According to r2SCAN, MgAg5SbO6 (space group No. 163) has a bulk modulus of 126 GPa.
According to r2SCAN+rVV10, C16H40Br6Mg4O5 (space group No. 82) has a bulk modulus of 10 GPa.
At the r2SCAN+rVV10 level, Sn2CdMgAs4 (space group No. 82) shows a bulk modulus of 56 GPa.
As measured, Ca5P3O12Cl (chlorapatite) has a bulk modulus of 93 GPa. At the r2SCAN level, chlorapatite (Ca5P3O12Cl) (space group No. 176) shows a bulk modulus of 79 GPa.